First-principles data

| Formula | Symmetry | Case | Method | ²⁷Al nuclear quadrupole coupling constant (NQCC) [MHz] | Asymmetry of the EFG tensor | Integrated spin magnetization in the atom's Voronoi volume [electrons] | p-orbital spin population in the atom's PAW sphere [electrons] | d-orbital spin population in the atom's PAW sphere [electrons] |
|---|---|---|---|---|---|---|---|---|
| wurtzite AlN | P63mc | Ga on Al's site next to Mg on Al's site, charge 0, spin 1/2, about Cs symmetry, nucleus: Al with 4 N at 1.88 to 1.89 Å, 2.89 Å from the atom with the most spin | HSE06 | 1.29 | 0.42 | -0.005 | -0.002 | -0.001 |